## In-Ga-O in the amorphous phase (In:Ga at. ratio 1:5), O atom (bonded to 1 In and 3 Ga; to 1 In and 2 Ga without the defect; 3.80 Å from the defect) at an O vacancy (charge 0; the missing O was bonded to 4 Ga; nearest metals Ga at 1.5 Å, Ga at 2.0 Å, Ga at 2.3 Å, Ga at 2.4 Å and Ga at 3.3 Å)
LAK on r2SCAN geometries results
remark: such values missed their lab check; a learned potential made the glass
C_Q(¹⁷O): 1.71 MHz

## amorphous mixed oxide of indium, gallium and zinc in the atomic proportions 1:1:4, O atom (bonded to 1 In and 2 Ga; 3.58 Å from the defect) at interstitial H (charge -1; as H on metal; nearest metals Zn at 1.8 Å, Ga at 1.8 Å, Zn at 2.2 Å, Zn at 2.5 Å and Zn at 2.7 Å)
r²SCAN results
remark: such values missed their lab check; a learned potential made the glass; usually not the lowest form at this charge
C_Q(¹⁷O): 4.99 MHz
electric field gradient asymmetry parameter: 0.14

## Ga-Zn-O in the amorphous phase (Ga:Zn at. ratio 2:1), O atom (bonded to 3 Ga at 1.86 to 1.90 Å) (the lower in coupling of 2 such), quenched sample no. 6, free of defects
r²SCAN results
remark: such values missed their lab check; a learned potential made the glass
C_Q(¹⁷O): 5.35 MHz
electric field gradient asymmetry parameter: 0.35

## amorphous Ga-Zn oxide (Ga:Zn = 1:1), O atom (bonded to 1 Ga and 2 Zn; to 1 Ga and 3 Zn without the defect; 3.14 Å from the defect) at an O vacancy (charge 0; the missing O was bonded to 1 Ga and 3 Zn; nearest metals Zn at 1.4 Å, Zn at 1.8 Å, Zn at 2.1 Å, Ga at 2.2 Å and Ga at 3.5 Å)
HSE06 on r2SCAN geometries results
remark: such values missed their lab check; a learned potential made the glass
C_Q(¹⁷O): 4.03 MHz

## amorphous mixed oxide of indium, gallium and zinc in the atomic proportions 2:3:1, O atom (bonded to 2 In and 1 Ga at 1.81 to 2.18 Å), quenched sample no. 7, free of defects
r²SCAN results
remark: such values missed their lab check; a learned potential made the glass
C_Q(¹⁷O): 4.60 MHz
electric field gradient asymmetry parameter: 0.71

## In-Zn-O in the amorphous phase (In:Zn at. ratio 2:1), O atom (bonded to 2 In and 2 Zn at 2.02 to 2.22 Å), quenched sample no. 7, free of defects
r²SCAN results
remark: such values missed their lab check; a learned potential made the glass
C_Q(¹⁷O): 2.47 MHz
electric field gradient asymmetry parameter: 0.25

## amorphous In-Ga oxide (In:Ga = 2:1), O atom (bonded to 1 In and 2 Ga; 3.36 Å from the defect) at an O vacancy holding one H (charge -1; as H on metal; the missing O was bonded to 1 In and 2 Ga; nearest metals Ga at 1.7 Å, Ga at 1.9 Å, In at 1.9 Å, In at 3.2 Å and In at 3.3 Å)
HSE06 on r2SCAN geometries results
remark: such values missed their lab check; a learned potential made the glass; it may ionize in a larger cell; metals trap two of the electrons, and in HSE06 such forms are almost never as stable as charge +1
C_Q(¹⁷O): 5.77 MHz

## amorphous mixed oxide of indium, gallium and zinc in the atomic proportions 4:1:1, O atom (bonded to 2 In and 1 Zn; to 3 In and 1 Zn without the defect; 1.43 Å from the defect) at interstitial H (charge -1; as a hydroxyl; nearest metals Zn at 2.5 Å, In at 2.5 Å, In at 2.7 Å, In at 2.8 Å and In at 3.0 Å)
HSE06 on r2SCAN geometries results
remark: such values missed their lab check; a learned potential made the glass; metals trap two of the electrons, and in HSE06 such forms are almost never as stable as charge +1; includes a lasting rearrangement of the glass
C_Q(¹⁷O): 4.06 MHz

## amorphous mixed oxide of indium, gallium and zinc in the atomic proportions 3:1:1, O atom (bonded to 4 In; to 3 In without the defect; 3.55 Å from the defect) at interstitial H (charge -1; as a hydroxyl; nearest metals Zn at 2.5 Å, In at 2.6 Å, In at 2.6 Å, Ga at 2.6 Å and In at 2.9 Å)
r²SCAN results
remark: such values missed their lab check; a learned potential made the glass; metals trap two of the electrons, and in HSE06 such forms are almost never as stable as charge +1; includes a lasting rearrangement of the glass
C_Q(¹⁷O): 4.44 MHz
electric field gradient asymmetry parameter: 0.72

## amorphous mixed oxide of indium, gallium and zinc in the atomic proportions 2:1:1, O atom (of a hydroxyl; neighbours Ga at 1.87 Å (which has 4 O), In at 2.17 Å (6 O); H at 0.983 Å; 0.98 Å from the defect) at interstitial H (charge +1; as a hydroxyl; nearest metals Ga at 2.3 Å, In at 2.6 Å, In at 2.8 Å, Ga at 3.1 Å and In at 3.2 Å)
LAK on r2SCAN geometries results
remark: such values missed their lab check; a learned potential made the glass; includes a lasting rearrangement of the glass
C_Q(¹⁷O): 6.29 MHz
electric field gradient asymmetry parameter: 0.81

## Ga-Zn-O in the amorphous phase (Ga:Zn at. ratio 5:1), O atom (bonded to 3 Ga; 3.02 Å from the defect) at an O vacancy with one H 2.4 Å away (charge -1; as H on metal; the missing O was bonded to 3 Ga; the metals nearest to the vacant site are Ga at 1.5 Å, Ga at 1.7 Å, Ga at 2.1 Å, Ga at 3.1 Å and Zn at 3.4 Å)
HSE06 on r2SCAN geometries results
remark: such values missed their lab check; a learned potential made the glass; metals trap two of the electrons
C_Q(¹⁷O): 5.21 MHz

## amorphous InGaZnO4, O atom (bonded to 2 Ga and 2 Zn; 2.43 Å from the defect) at an O vacancy holding one H (charge -1; as H on metal; the missing O was bonded to 2 Ga and 1 Zn; nearest metals Ga at 1.4 Å, Zn at 1.9 Å, Ga at 2.3 Å, Ga at 3.0 Å and Zn at 3.4 Å)
HSE06 on r2SCAN geometries results
remark: such values missed their lab check; a learned potential made the glass; it may ionize in a larger cell; metals trap two of the electrons, and in HSE06 such forms are almost never as stable as charge +1
C_Q(¹⁷O): 2.15 MHz

## Ga-Zn-O in the amorphous phase (Ga:Zn at. ratio 1:2), O atom (bonded to 1 Ga and 2 Zn; 3.58 Å from the defect) at an O vacancy holding two H (charge +2; as one H on metal and a hydroxyl; the missing O was bonded to 4 Zn; nearest metals Zn at 1.8 Å, Zn at 1.9 Å, Zn at 2.1 Å, Zn at 2.4 Å and Zn at 3.4 Å)
LAK on r2SCAN geometries results
remark: such values missed their lab check; a learned potential made the glass
C_Q(¹⁷O): 3.67 MHz

## amorphous mixed oxide of indium, gallium and zinc in the atomic proportions 1:4:1, O atom (bonded to 3 Ga and 1 Zn; 2.97 Å from the defect) at an O vacancy (charge 0; the missing O was bonded to 2 Ga; nearest metals Ga at 1.7 Å, Ga at 1.7 Å, Zn at 2.7 Å, Ga at 2.9 Å and Zn at 3.1 Å)
r²SCAN results
remark: such values missed their lab check; a learned potential made the glass
C_Q(¹⁷O): -2.79 MHz
electric field gradient asymmetry parameter: 0.81

## amorphous In-Ga-Zn oxide (In:Ga:Zn = 1:3:2), O atom (bonded to 1 In, 1 Ga and 1 Zn; 3.71 Å from the defect) at an O vacancy (charge 0; the missing O was bonded to 1 In, 2 Ga and 1 Zn; nearest metals In at 1.6 Å, Ga at 2.0 Å, Zn at 2.1 Å, Ga at 2.2 Å and Zn at 3.6 Å)
HSE06 on r2SCAN geometries results
remark: such values missed their lab check; a learned potential made the glass
C_Q(¹⁷O): 4.27 MHz

## amorphous In-Ga oxide (In:Ga = 3:1), O atom (bonded to 2 In and 1 Ga; 2.58 Å from the defect) at an O vacancy holding two H (charge 0; as two H on metals; the missing O was bonded to 3 In and 1 Ga; nearest metals Ga at 2.1 Å, In at 2.2 Å, In at 2.2 Å, In at 2.3 Å and In at 3.6 Å)
LAK on r2SCAN geometries results
remark: such values missed their lab check; a learned potential made the glass
C_Q(¹⁷O): 4.49 MHz

## In-Zn-O in the amorphous phase (In:Zn at. ratio 1:3), O atom (bonded to 2 In and 2 Zn; 3.71 Å from the defect) at an O vacancy (charge +2; the missing O was bonded to 1 In and 3 Zn; nearest metals Zn at 2.3 Å, Zn at 2.3 Å, Zn at 2.5 Å, In at 2.5 Å and Zn at 3.1 Å)
r²SCAN results
remark: such values missed their lab check; a learned potential made the glass; includes a lasting rearrangement of the glass; the sign means little, as η is near 1
C_Q(¹⁷O): 2.23 MHz
electric field gradient asymmetry parameter: 0.93

## amorphous mixed oxide of indium, gallium and zinc in the atomic proportions 1:3:6, O atom (bonded to 1 Ga and 3 Zn; 3.62 Å from the defect) at an O vacancy (charge +2; the missing O was bonded to 1 Ga and 3 Zn; nearest metals Zn at 2.3 Å, Zn at 2.5 Å, Zn at 2.6 Å, Ga at 2.8 Å and Zn at 3.2 Å)
r²SCAN results
remark: such values missed their lab check; a learned potential made the glass; includes a lasting rearrangement of the glass
C_Q(¹⁷O): 1.83 MHz
electric field gradient asymmetry parameter: 0.68

## Ga-Zn-O in the amorphous phase (Ga:Zn at. ratio 1:5), O atom (bonded to 1 Ga and 2 Zn at 1.83 to 2.01 Å), quenched sample no. 5, free of defects
r²SCAN results
remark: such values missed their lab check; a learned potential made the glass
C_Q(¹⁷O): 2.85 MHz
electric field gradient asymmetry parameter: 0.67

## In-Ga-O in the amorphous phase (In:Ga at. ratio 1:1), O atom (bonded to 2 In and 1 Ga; 3.96 Å from the defect) at an O vacancy with one H 3.4 Å away (charge -1; as H on metal; the missing O was bonded to 3 In and 1 Ga; the metals nearest to the vacant site are In at 1.5 Å, In at 2.0 Å, Ga at 2.2 Å, In at 3.3 Å and Ga at 3.6 Å)
r²SCAN results
remark: such values missed their lab check; a learned potential made the glass; metals trap two of the electrons, and in HSE06 such forms are almost never as stable as charge +1
C_Q(¹⁷O): 5.12 MHz
electric field gradient asymmetry parameter: 0.33

## amorphous mixed oxide of indium, gallium and zinc in the atomic proportions 2:1:2, O atom (bonded to 1 Ga and 3 Zn; 3.34 Å from the defect) at an O vacancy (charge +2; the missing O was bonded to 2 In and 1 Zn; nearest metals In at 1.7 Å, In at 2.4 Å, Zn at 2.8 Å, Ga at 3.1 Å and Zn at 3.5 Å)
r²SCAN results
remark: such values missed their lab check; a learned potential made the glass
C_Q(¹⁷O): 1.82 MHz
electric field gradient asymmetry parameter: 0.76

## In-Ga-O in the amorphous phase (In:Ga at. ratio 1:2), O atom (bonded to 2 In and 2 Ga; 2.79 Å from the defect) at interstitial H (charge -1; as H on metal; nearest metals In at 1.8 Å, In at 1.9 Å, Ga at 2.6 Å, Ga at 3.0 Å and Ga at 3.1 Å)
HSE06 on r2SCAN geometries results
remark: such values missed their lab check; a learned potential made the glass; usually not the lowest form at this charge; includes a lasting rearrangement of the glass
C_Q(¹⁷O): -3.04 MHz

## amorphous mixed oxide of indium, gallium and zinc in the atomic proportions 3:2:1, O atom (bonded to 3 In and 1 Zn at 1.92 to 2.44 Å), quenched sample no. 4, free of defects
r²SCAN results
remark: such values missed their lab check; a learned potential made the glass
C_Q(¹⁷O): -2.60 MHz
electric field gradient asymmetry parameter: 0.61

## Ga<sub>2</sub>O<sub>3</sub> in the amorphous phase, O atom (bonded to 3 Ga; 2.62 Å from the defect) at an O vacancy holding one H (charge -1; as H on metal; the missing O was bonded to 3 Ga; nearest metals Ga at 1.4 Å, Ga at 1.5 Å, Ga at 2.6 Å, Ga at 2.8 Å and Ga at 3.4 Å)
LAK on r2SCAN geometries results
remark: such values missed their lab check; a learned potential made the glass; the structure isn't a minimum in HSE06; metals trap two of the electrons
C_Q(¹⁷O): 4.69 MHz